Calculated properties

According to DFT-r2SCAN, C2CrTa(110) surface [#123] (d_slab = 8.6 Å) (remark: doubtful: it includes the strain energy of another functional's geometry) has a surface energy of 1.84 J/m2.

At the PET-OMat-S (machine-learned potential) level, CuInSc(11-20) surface [#194] (d_slab = 4.5 Å) shows a surface energy of 1.15 J/m2.

According to SevenNet-0 (machine-learned potential), LaO3(001) surface [#63] (d_slab = 10.4 Å) has a surface energy of 0.25 J/m2.

At the DFT-PBEsol level, AgAl(100) surface [#123] (d_slab = 4.3 Å) shows a surface energy of 1.14 J/m2.